Calculated properties

AMSET (on r2SCAN's bands) gives the copper zinc gallium telluride CuZn$_2$GaTe$_4$ (space group #121) (wavelength: 450, thickness: 1000, diameter: 30, bias: 2, gap: HSE06, bands: semilocal) an electron drift mobility in the photodiode of 668.9 cm2/V·s and a mobility μ$_p$ of holes in the photodiode material of 118.0 cm2/V·s.